crystal, case, method, remark, frozen-atom removal energy (to take neutral H2O far away with every atom frozen) [eV]
α-cristobalite SiO2(101) with 4.9 ≡Si–OH per nm² and 0.6 added HCl per nm², "recoil ejection of H2O from the surface, kick along the outward normal to the group H2O as a whole, which has no covalent bonds to the surface and whose O lies 0.34 Å below the highest atom, 1.63 nm² cell at 0 K", DFT-r2SCAN, not checked against measurements, 0.70